Computed values

Ag3Pt [Pm-3m], +2.25% biaxial strain in the (001) plane, other dimensions held by GGA-PBE => N(E) within ~0.2 eV of E_F 0.283 states/eV per atom, mean magnitude of the group velocity on the Fermi surface 8.545 10⁵ m/s